Computed values

| Compound | Symmetry | Method | Remark | Formation enthalpy [eV atom⁻¹] |
|---|---|---|---|---|
| orthorhombic Mo$_{3}$VS$_{8}$ | Pmm2 | DFT (LDA) | doubtful: it includes the strain energy of another functional's geometry | -1.08 |
| trigonal GeIn$_{4}$STe$_{6}$ | P-3m1 | r²SCAN+rVV10 | - | -0.33 |
| tetragonal Pt$_{4}$Ni$_{3}$PdAu$_{4}$In$_{4}$ | I4mm | DFT (LDA) | doubtful: it includes the strain energy of another functional's geometry | -0.16 |
| KTlCdSnTe4 | I222 | PET-OMat-S (machine-learned potential) | - | -0.49 |
| monoclinic GeBiS | C2/m | SCAN+rVV10 | doubtful: it includes the strain energy of another functional's geometry | -0.14 |
| Sn6Te5Se | C2/m | SevenNet-0 (machine-learned potential) | - | -0.34 |
| cubic HfPo | Fm-3m | PET-MAD-S 1.6 (machine-learned potential) | - | 0.26 |
| rhombohedral TcAgF$_{6}$ | R-3 | SCAN+rVV10 | doubtful: it includes the strain energy of another functional's geometry | -1.94 |
| monoclinic WRe$_{2}$S$_{2}$Se$_{4}$ | Cm | MS-B86bl | doubtful: it includes the strain energy of another functional's geometry | -0.26 |
| tetragonal Pd$_{4}$SnSb | P4mm | DFT-PBEsol | - | -0.46 |
| tetragonal SnGeAs$_{2}$ | I-42d | PET-OMat-S (machine-learned potential) | doubtful: it relaxed to a cell whose proportions differ from the given one's by over 8% | 0.13 |
| tetragonal Mg$_{2}$SnSiN$_{4}$ | I-42m | DFT-PBEsol | - | -0.78 |
| tetragonal HfMgTi$_{2}$As$_{2}$ | I4mm | DFT-r2SCAN | - | -0.74 |
| HfNb2AlC2 | P63/mmc | DFT-r2SCAN | - | -0.82 |
| orthorhombic InGaPSb | P222$_{1}$ | DFT-r2SCAN | - | -0.25 |
| trigonal Ca$_{2}$MgS$_{3}$ | P-3m1 | DFT-HSE06 | doubtful: it includes the strain energy of another functional's geometry | -2.03 |